DFT results

(110)-oriented Heusler ScPd₂Al surface
functional: LDA
surface energy per unit area: 1.53 J m-2

Pt3CuAl [Cmcm], (131) surface
functional: r²SCAN
surface energy per unit area: 1.85 J m-2